First-principles data

## CeGa3Ir (Fmm2, no. 42)
DFT (r2SCAN) results
density of electronic states g(E) within roughly 0.4 eV on either side of the Fermi level: 1.485 states/eV per atom

## Co3Ni5Ge8 (Pm), Sb substituting for Ge (site 2 of 8), 1 in 16
optB86b-vdW results
density of electronic states g(E) within roughly 0.4 eV on either side of the Fermi level: 0.398 states/eV per atom

## Ba2O5Ti2 (P4/mmm, no. 123), neutral Ba monovacancy (8-fold site), 36-atom simulation cell
DFT (LDA) results
density of electronic states g(E) within roughly 0.4 eV on either side of the Fermi level: 0.395 states/eV per atom

## Al4CuLa2Pd3 (P-4m2, no. 115), Ni atom occupying a Pd lattice site (4-fold site), site fraction 1/12
r2SCAN+rVV10 results
density of electronic states g(E) within roughly 0.4 eV on either side of the Fermi level: 0.675 states/eV per atom

## CdBi2 (I4122), In substituting for Cd, 1 in 8
hybrid DFT (HSE06) results
density of electronic states g(E) within roughly 0.4 eV on either side of the Fermi level: 0.132 states/eV per atom

## Ge2IrMg4Pd (P-6m2, no. 187)
optB88-vdW results
density of electronic states g(E) within roughly 0.4 eV on either side of the Fermi level: 0.193 states/eV per atom

## NiRhScSi3 (C2/m, no. 12), Sn atom occupying a Si lattice site (3-fold site), site fraction 1/24
HSE12s results
density of electronic states g(E) within roughly 0.4 eV on either side of the Fermi level: 0.289 states/eV per atom

## B6ErV8 (Pm, no. 6), well-separated dopants
DFT (PBEsol) results
density of electronic states g(E) within roughly 0.4 eV on either side of the Fermi level: 0.778 states/eV per atom
spin polarization ratio near the Fermi energy: -29.57 %
total spin moment per cell: 5.795 μ_B
max. atomic spin moment ms: 2.735 μ_B

## Al3La2Zn2 (Cmcm, no. 63)
DFT (LDA) results
density of electronic states g(E) within roughly 0.4 eV on either side of the Fermi level: 0.613 states/eV per atom
Hill-averaged shear modulus GH: 42.29 GPa
Hill-averaged Young's modulus: 105.5 GPa
ν_VRH: 0.247

## AsNiPt5 (Pmmm, no. 47)
hybrid DFT (HSE06) results
remark: doubtful: the run may have ended in a false, metastable or unconverged electronic or spin state
density of electronic states g(E) within roughly 0.4 eV on either side of the Fermi level: 0.359 states/eV per atom
max. atomic spin moment ms: 1.591 μ_B

## Ag3Cl5FK (Amm2, no. 38)
DFT (PBEsol) results
density of electronic states g(E) within roughly 0.4 eV on either side of the Fermi level: 0.399 states/eV per atom

## InSr2 (P31m, no. 157), neutral In monovacancy (9-fold site), 27-atom simulation cell
optB88-vdW results
density of electronic states g(E) within roughly 0.4 eV on either side of the Fermi level: 0.913 states/eV per atom

## Mg14CuAl (P-6m2), neutral Al-on-Mg antisite (next to 12 Mg), 48-atom cell
hybrid DFT (HSE06) results
density of electronic states g(E) within roughly 0.4 eV on either side of the Fermi level: 0.303 states/eV per atom

## ordered Mg0.5Zn0.5La2 (P4/mmm, no. 123), Al atom occupying a Mg lattice site, site fraction 1/4
DFT (PBEsol) results
density of electronic states g(E) within roughly 0.4 eV on either side of the Fermi level: 1.190 states/eV per atom

## PuH3 (P63/mmc), C substituting for H (9-fold site), 5.56% C
DFT (PBEsol) results
remark: not the ground state
density of electronic states g(E) within roughly 0.4 eV on either side of the Fermi level: 1.318 states/eV per atom
spin polarization ratio near the Fermi energy: 97.15 %
total spin moment per cell: 26.9 μ_B
max. atomic spin moment ms: 3.908 μ_B

## AuCu5Sn4 (P1, no. 1)
r2SCAN+SOC results
density of electronic states g(E) within roughly 0.4 eV on either side of the Fermi level: 0.299 states/eV per atom

## MnPt (P4/mmm, no. 123), Sn atom occupying a Pt lattice site, site fraction 1/16
DFT (r2SCAN) results
remark: doubtful: the run may have ended in a false, metastable or unconverged electronic or spin state
density of electronic states g(E) within roughly 0.4 eV on either side of the Fermi level: 0.340 states/eV per atom
max. atomic spin moment ms: 4.100 μ_B

## Heusler Co2FeGe (Fm-3m, no. 225), Zn atom occupying a Fe lattice site, site fraction 1/8
r2SCAN+rVV10 results
density of electronic states g(E) within roughly 0.4 eV on either side of the Fermi level: 0.196 states/eV per atom
spin polarization ratio near the Fermi energy: 62.89 %
total spin moment per cell: 42 μ_B
max. atomic spin moment ms: 3.088 μ_B

## PbSnTe2 (Pmma, no. 51)
DFT (PBEsol) results
density of electronic states g(E) within roughly 0.4 eV on either side of the Fermi level: 0.199 states/eV per atom

## Al2TaZn (P4/mmm, no. 123), Mo atom occupying a Ta lattice site, site fraction 1/8
r2SCAN+D3(BJ)-ATM results
density of electronic states g(E) within roughly 0.4 eV on either side of the Fermi level: 0.409 states/eV per atom

## Cu3Pt2 (P42/m, no. 84)
OFR2 results
density of electronic states g(E) within roughly 0.4 eV on either side of the Fermi level: 0.644 states/eV per atom

## gamma-BeCu, Fe atom occupying a Be lattice site, site fraction 1/16
hybrid DFT (HSE06) results
density of electronic states g(E) within roughly 0.4 eV on either side of the Fermi level: 0.242 states/eV per atom
spin polarization ratio near the Fermi energy: -9.90 %
total spin moment per cell: 2.74 μ_B
max. atomic spin moment ms: 3.190 μ_B

## Ba2PSb2Sc2 (I4/mmm, no. 139)
DFT (r2SCAN) results
density of electronic states g(E) within roughly 0.4 eV on either side of the Fermi level: 0.810 states/eV per atom

## Hf4N3Si (P63/mmc, no. 194)
hybrid DFT (HSE06) results
density of electronic states g(E) within roughly 0.4 eV on either side of the Fermi level: 0.311 states/eV per atom

## HfPRh (P31m, no. 157), neutral Hf-on-Rh antisite defect, 27-atom simulation cell
DFT (LDA) results
density of electronic states g(E) within roughly 0.4 eV on either side of the Fermi level: 0.485 states/eV per atom

## Al5Co2Ir3 (C2/m, no. 12)
DFT (r2SCAN) results
density of electronic states g(E) within roughly 0.4 eV on either side of the Fermi level: 0.395 states/eV per atom

## Pd2Ti (I4/mmm, no. 139), Sb atom occupying a Pd lattice site, site fraction 1/18
DFT (PBEsol) results
density of electronic states g(E) within roughly 0.4 eV on either side of the Fermi level: 0.560 states/eV per atom

## HfTaSe (P4/nmm)
DFT (LDA) results
density of electronic states g(E) within roughly 0.4 eV on either side of the Fermi level: 0.608 states/eV per atom

## La3Sn2Zn2 (Immm, no. 71), neutral O interstitial, 35-atom simulation cell
r2SCAN+D3(BJ) results
density of electronic states g(E) within roughly 0.4 eV on either side of the Fermi level: 0.691 states/eV per atom

## IMo3S3 (R-3, no. 148)
hybrid DFT (HSE06) results
density of electronic states g(E) within roughly 0.4 eV on either side of the Fermi level: 0.396 states/eV per atom

## Ni3In (Pm-3m)
DFT (PBEsol) results
density of electronic states g(E) within roughly 0.4 eV on either side of the Fermi level: 1.145 states/eV per atom
spin polarization ratio near the Fermi energy: -27.39 %
max. atomic spin moment ms: 0.243 μ_B

## La2Pt2Y (P4/mbm, no. 127), neutral Y-on-La antisite defect, 30-atom simulation cell
vdW-DF-C09 results
density of electronic states g(E) within roughly 0.4 eV on either side of the Fermi level: 0.975 states/eV per atom